Crystal, Space group, System, Theory, Result
TiPbCl3I3, P3, -, PBE+D3(BJ), hole effective mass mh* harmonically averaged over directions 1.556 m_e
Cu2InGaSe4, I-4, "Pb substituting for Ga, 1 in 4", DFT (PBEsol), lattice parameter a 5.703 Å; c lattice constant 11.49 Å; ⟨d⟩ from the doped site to its 4 NNs 2.777 Å
IrNa4O4(001) slab, I4/m, 9.4-Å-thick slab, DFT (PBEsol), surface formation energy 0.50 J m⁻²
TiSnSe4, P21/m, "sheet, 2 layers", DFT-LDA, ionization energy 5.73 eV
BiIn2, P-6m2, "neutral bismuth-on-indium antisite defect (14-fold site), 27-atom supercell, Bi-rich conditions", SevenNet-l3i5 (machine-learned potential), formation enthalpy 0.11 eV
ZrHfN2Cl2, C2/m, "two-dimensional crystal, 2L", rev-vdW-DF2, electron effective mass m* 0.61 m_e
YLaO3, P3m1, -, DFT (PBEsol), volume per atom 14.6 A^3/atom
In3AsSb2(10-10) slab, P-3m1, 10.6-Å-thick slab, DFT (PBEsol), theoretical bandgap energy 0.00 eV